Calculated properties

optB88-vdW//rev-vdW-DF2 run on adlayer of acac on Al-terminated RuAl(100), 1.07 nm² cell, acac: acetylacetonate (remark: not checked against measurements; at best metastable in rev-vdW-DF2) finished: coverage-dependent average formation energy per adsorbate, θ = 4.7 nm⁻², relative to CH4, H2O and H2 in the gas phase = 3.44 eV